near-interface carbon interstitial in SiO₂/4H-SiC(11̄00), on the amorphous SiO₂ side of interface 1 at 1.1 Å, 1 C + 1 O neighbours in the +2 state and 1 O + 2 Si in the -2 state by HSE06 (remark: one site in one model; includes a wider rearrangement of the stack; its rebonding leaves an atom further out short of a bond; the defect moves or rebonds away from this site; its depth differs with its charge; this method missed its lab check) -> +2/+1 CTL referenced to the 4H-SiC VBM 0.96 eV, +1/0 CTL referenced to the 4H-SiC VBM 1.62 eV, +1/0 defect level measured down from the conduction-band bottom of 4H-SiC 1.51 eV